- AgCuIn₄ (1 0 0) surface in I422, 6.9 Å slab: MACE-MPA-0 (machine-learned potential) surface energy 0.49 J/m²